First-principles data

Crystal & Symmetry & Case & Method & Remark & Result \\
\hline
hcp Ru & - & -0.5% (0001) biaxial strain & GGA-PBEsol & - & density of states within about 0.2 eV of the Fermi level 0.763 states/eV per atom; mean Fermi velocity 7.057 10⁵ m/s; energy relative to the unstrained cell 1.728 meV/atom; mean in-plane stress, positive in tension -3.687 GPa \\
NiAl7 & Cmmm & -1% uniaxial strain along [100] & PBE+rVV10L & - & density of states within about 0.2 eV of the Fermi level 0.387 states/eV per atom \\
Ta₂TiSi₆ & C222 & uniaxially strained by -2% along [010] & GGA-PBE & - & density of states within about 0.2 eV of the Fermi level 0.229 states/eV per atom \\
La₂CdSn & Amm2 & - & GGA-PBEsol & - & density of states within about 0.2 eV of the Fermi level 1.317 states/eV per atom; mean Fermi velocity 1.867 10⁵ m/s \\
HfPtS2Te2 & - & sheet, +3% uniaxial strain in its plane, at right angles to a shortest lattice vector & GGA-PBE & doubtful & density of states within about 0.2 eV of the Fermi level 0.198 states/eV per atom \\
ordered Hf₀.₅Ti₀.₅Si & P2₁/m & -0.8% (001) biaxial strain & GGA-PBEsol & - & density of states within about 0.2 eV of the Fermi level 0.273 states/eV per atom; energy relative to the unstrained cell 1.977 meV/atom; mean in-plane stress, positive in tension -2.364 GPa \\
VPtNi & Pmmm & -3% (001) biaxial strain & r2SCAN meta-GGA & - & density of states within about 0.2 eV of the Fermi level 0.694 states/eV per atom \\
PtAu & Pm3̄m & - & WC & - & density of states within about 0.2 eV of the Fermi level 0.760 states/eV per atom; mean Fermi velocity 4.278 10⁵ m/s \\
LiYTa & P6₃/mmc & - & GGA-PBE & - & density of states within about 0.2 eV of the Fermi level 1.264 states/eV per atom \\
InGaAsBi & Pmm2 & - & r2SCAN+rVV10 & doubtful & density of states within about 0.2 eV of the Fermi level 0.056 states/eV per atom \\
CrPtPdNi & Cmmm & - & GGA-PBE & - & density of states within about 0.2 eV of the Fermi level 1.210 states/eV per atom; spin polarisation near the Fermi level 44.58 %; largest spin moment on one atom 2.384 μB \\
CuSn₄AuBi₄ & C2 & +0.8% (001) biaxial strain & PBE+D3(BJ) & - & density of states within about 0.2 eV of the Fermi level 0.515 states/eV per atom \\